{"compound": "BiCu3Ni4O12", "space_group": "Im-3", "method": "HSE06", "calculated gap of one spin [eV]": 2.37}
{"compound": "silver pyrosilicate", "space_group": "No. 4", "method": "r2SCAN", "mean electron mass [electron masses]": 0.59}